DD-RSH-CAM predicts that La(Al) in Al₈SbAs₇ [F4̄3m] (an ordered alloy, on the 16e site with 4 As neighbours at a mean 2.48 Å) (remark: this charge state isn't settled) has a closest lanthanum–arsenic distance, charge state +1 of 2.85 Å and an off-centre displacement of the La atom at charge +1 of 0.83 Å.